At the DFT (r2SCAN) level, the (001) surface of Nb2Ru [I4/mmm] (4.8 Å film) shows a surface energy of 3.13 J/m².
According to hybrid DFT (HSE06), the (100) facet of TiCoPtGa [I-4m2, #119] (d<sub>slab</sub> = 5.8 Å) has a work function Φ of 4.21 eV.
At the r²SCAN+SOC level, Pd<sub>3</sub>Au<sub>3</sub>Cu<sub>2</sub> [Immm, #71] (remark: doubtful: it includes the strain energy of another functional's geometry) shows an enthalpy of formation of -0.15 eV/atom.
At the DFT (r2SCAN) level, the (001) surface of LiUN2 [I41/amd] (8.3 Å film) (remark: doubtful: it includes the strain energy of another functional's geometry) shows a surface energy of 0.90 J/m².